{"compound": "β-trisilicon tetranitride", "system": "Ta substitutional on Si, charge 0, spin 1/2, about Cs symmetry, nucleus: Ta with 5 N at 1.94 to 2.73 Å, part of the defect and with the most spin", "method": "DD-PBE0 on HSE06 geometries", "remark": "transition-metal guests' couplings missed their lab check; much of the isotropic part may be the PAW potential's error; the PAW potential made test molecules' isotropic parts too large; the orbital term is left out, and may be large; the isotropic part lacks core polarization", "¹⁸¹Ta isotropic hyperfine constant a [MHz]": -322}
{"compound": "Si (elemental silicon)", "system": "substitutional Ta impurity, charge 0, spin 1/2, about D2d symmetry, nucleus: Ta with 4 Si at 2.51 Å, part of the defect and with the most spin", "method": "DD-PBE0 on HSE06 geometries", "remark": "transition-metal guests' couplings missed their lab check; much of the isotropic part may be the PAW potential's error; the PAW potential made test molecules' isotropic parts too large; the orbital term is left out, and may be large; the isotropic part lacks core polarization", "¹⁸¹Ta isotropic hyperfine constant a [MHz]": -121}
{"compound": "monoclinic hafnium(IV) oxide", "system": "Ta interstitial, charge -2, spin 1/2, about C1 symmetry, nucleus: Ta with 5 O at 2.12 to 2.22 Å and 3 Hf at 2.56 to 2.84 Å, part of the defect and with the most spin", "method": "DFT-HSE06", "remark": "transition-metal guests' couplings missed their lab check; this charge is never the stable one; much of the isotropic part may be the PAW potential's error; the PAW potential made test molecules' isotropic parts too large; the orbital term is left out, and may be large; the isotropic part lacks core polarization; in a test radical the isotropic part was over 25% off the all-electron value", "¹⁸¹Ta isotropic hyperfine constant a [MHz]": 162}